DFT results

According to PBEsol, Hf<sub>2</sub>YN<sub>3</sub> (P-3m1) has a formation enthalpy of -1.91 eV per atom.
At the r2SCAN level, TiBeN<sub>2</sub> (Pnma) shows an atomic volume of 8.9 Å³/atom.
According to r2SCAN+rVV10, HoGeTe<sub>3</sub> (R-3) has an atomic volume of 33.2 Å³/atom.
At the HSE06 level, Ca4Cd2As2Te3 (P-3m1) shows a theoretical band gap of 1.51 eV.
At the r2SCAN+rVV10 level, Li12HgCd5S12 (C2) shows a D<sub>calc</sub> of 3.51 g/cm3, a ΔE vs. competing phases of 21 meV atom⁻¹ and a cohesive energy of 3.29 eV per atom.
At the r2SCAN level, a neutral Cu-site vacancy in ordered NiCuGa<sub>0.25</sub>Al<sub>1.75</sub> (P4/mmm) (Cu-rich) shows an E<sub>f</sub> of 0.12 eV.
According to PET-MAD corrected by r2SCAN, by classical dynamics, copper(I) sulfide (Cmcm) (element: Cu, temperature: 600, vacancies: 0) has a base-10 logarithm of the tracer self-diffusion coefficient of copper at 600 K with no defects introduced (value or upper bound) of -5.04 log₁₀ of cm²/s and an E<sub>a</sub> for Cu diffusion (perfect lattice, DFT-corrected MLIP-MD) of 0.20 eV.
At the r2SCAN+rVV10 level, GaCu<sub>2</sub>BTe<sub>4</sub> (I-4) shows an atomic volume of 24.1 Å³/atom.
At the r2SCAN+rVV10 level, the LiSbTe<sub>2</sub> (10-14) surface (R-3m) shows a surface energy of 0.33 J/m².
According to r2SCAN, the (10-12) surface of Co2RuAl3 (P-3m1) (no spin) has a WF of 4.81 eV.
At the r2SCAN level, the LiB<sub>3</sub>N (1 1 0) surface (P2<sub>1</sub>/c) (remark: perhaps lowered by a distortion) shows a surface energy of 1.45 J/m².
According to r2SCAN, AlZnCdAsSe<sub>2</sub> (P2) has a net magnetization of 0.00 μ_B/atom.